First-principles data

| crystal | symmetry | method | volume [A^3/atom] |
|---|---|---|---|
| CuZnTa2O7 | Pc | r2SCAN+U | 11.3 |